{"compound": "Hf3PtS8", "system": "neutral Hf-site vacancy (site 1 of 2) in a sheet, 36-atom supercell, elemental reference states", "method": "vdW-DF2", "remark": "doubtful: it includes the strain energy of another functional's geometry", "energy of formation [eV]": 7.45}
{"compound": "TiV2Se6", "system": "two-dimensional crystal", "method": "GGA-PBEsol", "E_vac − EF [eV]": 5.20}
{"compound": "Fe3Co", "space_group": "I4/mmm, No. 139", "system": "neutral Co-site vacancy, in the iron-rich limit, using a cell of 32 atoms", "method": "GGA-PBEsol", "energy of formation [eV]": 2.27}
{"compound": "Ba2Nb2O7(110)", "space_group": "C2/m, No. 12", "system": "18.6 Å thin film", "method": "HISS+SOC", "theoretical Eg [eV]": 6.30}
{"compound": "Zr2Nb", "space_group": "P4/nmm, No. 129", "method": "r²SCAN", "electronic density of states near the Fermi level (within about 0.2 eV) [states/eV per atom]": 1.380}
{"compound": "ScZn2Ga2", "space_group": "I4/mmm, No. 139", "system": "Si incorporated on the Ga sublattice, 1 of 10 replaced", "method": "HSE06", "ΔE_sub [eV]": 0.25}
{"compound": "FeCo3Ni2", "space_group": "P-1", "method": "GGA-PBEsol", "magnetization M [μB per atom]": 1.44}
{"compound": "Ti4AuGaC2", "space_group": "P-6m2, No. 187", "method": "GGA-PBEsol", "volume [Å3/atom]": 13.4}
{"compound": "Ba3Mg2(101)", "space_group": "P4/mmm, No. 123", "system": "12.6 Å thin film", "method": "r²SCAN", "average nearest-neighbor distance ⟨dNN⟩ [angstrom]": 3.729, "distance between the top and bottom atomic planes of the slab [angstrom]": 11.86, "shortest interatomic contact [angstrom]": 3.231}
{"compound": "MoMnF5", "space_group": "C2/c, No. 15", "method": "PBE0", "theoretical maximum gap around the Fermi energy [eV]": 4.233, "theoretical E_LUMO − E_HOMO [eV]": 4.233, "largest on-site spin moment [Bohr magnetons]": 4.637}
{"compound": "Co3RhAs4P4", "space_group": "P1", "method": "optPBE-vdW", "remark": "doubtful: it includes the strain energy of another functional's geometry", "enthalpy of formation [eV/atom]": -0.40}
{"compound": "In7GaSe5S3", "space_group": "Pm", "system": "sheet, 1 layer", "method": "rVV10", "theoretical minimum direct energy gap [eV]": 1.417}
{"compound": "TaNb2Mo5(100)", "space_group": "I4/mmm, No. 139", "system": "4.5 Å thin film", "method": "r²SCAN", "remark": "doubtful", "electronic density of states near the Fermi level (within about 0.2 eV) [states/eV per atom]": 1.290}
{"compound": "VNb2TaO8", "space_group": "P2/m", "system": "Sc substituting for Nb, 1 in 4", "method": "GGA-PBEsol", "remark": "doubtful: the cell isn't fully relaxed", "ΔE_sub [eV]": -3.05}
{"compound": "Pt2ZnGa2", "system": "(100) film, about 14 Å thick (on the ordered crystal's own axes), with Sn for the outermost Ga", "method": "GGA-PBEsol", "average nearest-neighbor distance ⟨dNN⟩ [angstrom]": 2.540, "separation of the outermost nuclei along the surface normal [angstrom]": 13.29, "distance from a substituted site to the nearest host atom in the film [angstrom]": 2.774}
{"compound": "TaRuNiCu", "space_group": "Pmmm, No. 47", "method": "HSE06", "electronic density of states near the Fermi level (within about 0.4 eV) [states/eV per atom]": 0.242}
{"compound": "BiIn2Sb3Te9", "space_group": "Cm, No. 8", "method": "rVV10", "volume [Å3/atom]": 34.0}
{"compound": "HgAl2SeTe3", "space_group": "P1, No. 1", "system": "neutral Se-on-Te antisite (site 1 of 3), 35-atom supercell, elemental reference states", "method": "GGA-PBEsol", "energy of formation [eV]": -0.51}
{"compound": "Sc6Ga2O", "space_group": "Fm-3m", "method": "GGA-PBEsol", "Poisson's ratio (Voigt–Reuss–Hill average)": 0.264, "polycrystalline longitudinal sound velocity [km/s]": 5.904, "speed of sound (shear waves, polycrystal) [km/s]": 3.341, "Debye temperature ΘD from the average sound velocity [K]": 422.0}
{"compound": "Ca3Y3P3TeS2", "space_group": "Cm, No. 8", "method": "GGA-PBEsol", "remark": "doubtful", "average high-frequency dielectric constant": 9.946, "polarization-averaged long-wavelength refractive index": 3.154}
{"compound": "MnPt2Sn4(10-11)", "space_group": "R-3m, No. 166", "system": "11.1 Å thin film", "method": "HSE06", "magnetization M [μB per atom]": 0.61}
{"compound": "ordered Ga0.25Al0.75P0.25As0.75", "space_group": "Pmm2, No. 25", "system": "neutral As-site vacancy (next to 4 Al), 32-atom supercell, elemental reference states", "method": "GGA-PBEsol", "energy of formation [eV]": 3.94}
{"compound": "Ta5Pt(100)", "space_group": "Cmmm, No. 65", "system": "10.0 Å thin film", "method": "r2SCAN+SOC", "remark": "doubtful: it includes the strain energy of another functional's geometry", "surface energy σ [J m⁻²]": 3.04}
{"compound": "Ba3Fe3Si2TaO14", "space_group": "P321", "system": "neutral O vacancy (site 1 of 3), 46-atom cell", "method": "r²SCAN", "remark": "not the ground state", "theoretical E_LUMO − E_HOMO [eV]": 0.818}
{"compound": "Hf2TiS6", "system": "two-dimensional crystal", "method": "HISS", "electron affinity (EA) [eV]": 5.22}
{"compound": "Y8BTe4S3", "space_group": "R-3m, No. 166", "system": "neutral Te-site vacancy (site 1 of 2), 32-atom supercell, elemental reference states", "method": "GGA-PBEsol", "energy of formation [eV]": 3.58}
{"compound": "La2Ir4GeAs3", "space_group": "P-4m2", "system": "Ga substituting for Ge, 1 in 4", "method": "vdW-DF-C09", "remark": "doubtful: it includes the strain energy of another functional's geometry", "ΔE_sub [eV]": 0.09}
{"compound": "ordered Hg0.2Zn0.8S0.6Se0.4(100)", "space_group": "Imm2, No. 44", "system": "7.9 Å thin film", "method": "HSE06", "average nearest-neighbor distance ⟨dNN⟩ [angstrom]": 2.355, "distance between the top and bottom atomic planes of the slab [angstrom]": 6.345, "shortest interatomic contact [angstrom]": 2.288}
{"compound": "MgTa2Pd9", "space_group": "P4/mmm, No. 123", "system": "neutral Ta-site vacancy, 24-atom supercell, elemental reference states", "method": "HSE06", "remark": "doubtful: it includes the strain energy of another functional's geometry", "energy of formation [eV]": 3.09}
{"compound": "chalcopyrite AgGaSe2", "space_group": "I-42d, No. 122", "measured": "band gap = 1.83 eV (chalcopyrite, 300 K)", "method": "HSE06", "theoretical Eg [eV]": 1.45}
{"compound": "Ta2Pd3(110)", "space_group": "I4/mmm, No. 139", "system": "6.0 Å thin film", "method": "HSE06", "electronic density of states near the Fermi level (within about 0.2 eV) [states/eV per atom]": 0.594}
{"compound": "Co3NiPt4", "space_group": "P1", "method": "HISS", "theoretical Eg [eV]": 0.00}